Simulation summary

| Crystal | Symmetry | Functional | vib. free energy (50 K) [meV/atom] | vib. free energy (100 K) [meV/atom] | vib. free energy (200 K) [meV/atom] | vib. free energy (298 K) [meV/atom] | vib. free energy (600 K) [meV/atom] | vib. free energy (1000 K) [meV/atom] |
|---|---|---|---|---|---|---|---|---|
| CuGa5Se8 | P-42m | r²SCAN | 29 | 24 | 3 | -29 | -171 | -418 |
| MgNiFe4O8 | C2/m | r2SCAN+U | 69 | 68 | 62 | 48 | -29 | -186 |
| La3BeSbS7 | P6_3 | r²SCAN | 35 | 31 | 13 | -15 | -145 | -376 |
| SrYCuS3 | Pnma | r²SCAN | 33 | 30 | 12 | -17 | -146 | -377 |
| calcite-type CoCO3 | - | r2SCAN+U | 106 | 105 | 99 | 87 | 19 | -119 |
| ilmenite NiTiO3 | R-3 | r2SCAN+U | 70 | 70 | 63 | 50 | -27 | -184 |
| ordered Mg0.4Cd0.2Zn0.4Te | I-4m2 | r2SCAN+rVV10 | 24 | 17 | -9 | -46 | -204 | -473 |
| BaLa2F8 | C2/m | r²SCAN | 39 | 36 | 20 | -5 | -126 | -344 |
| chalcopyrite BeGeAs2 | - | r²SCAN | 49 | 46 | 33 | 11 | -97 | -298 |
| K3MnCrO8 | R3m | r²SCAN | 65 | 62 | 46 | 23 | -86 | -284 |
| Co2HfAl | Fm-3m | r²SCAN | 39 | 37 | 24 | 1 | -113 | -322 |
| RbSmO2 | R-3m | r²SCAN | 42 | 38 | 22 | -4 | -123 | -340 |
| YZnAsO | P4/nmm | r²SCAN | 40 | 37 | 20 | -6 | -129 | -349 |
| Zr4N | Cmce | r²SCAN | 42 | 39 | 24 | -1 | -117 | -331 |
| YMgGaS4 | Imma | r²SCAN | 39 | 36 | 22 | -3 | -120 | -334 |
| Cu3POSe3 | Cm | r²SCAN | 37 | 32 | 11 | -20 | -157 | -397 |
| EuIrP | P213 | r²SCAN | 33 | 28 | 6 | -26 | -166 | -411 |
| IrSbS4 | C2/m | r2SCAN+rVV10 | 45 | 42 | 30 | 8 | -100 | -302 |
| BaSr2O3 | P-3m1 | r²SCAN | 37 | 34 | 17 | -9 | -133 | -355 |
| SrHgO2 | R-3m | r²SCAN | 45 | 41 | 22 | -5 | -130 | -353 |
| Th2N2Se | P-3m1 | r²SCAN | 46 | 43 | 27 | 3 | -113 | -324 |
| Ag2MgGeS4 | I-4 | r²SCAN | 36 | 31 | 10 | -20 | -155 | -393 |
| ZrSiTe | P4/nmm | r2SCAN+rVV10 | 35 | 32 | 16 | -11 | -135 | -359 |
| SrY2Si3O10 | P-1 | r²SCAN | 83 | 82 | 74 | 59 | -18 | -174 |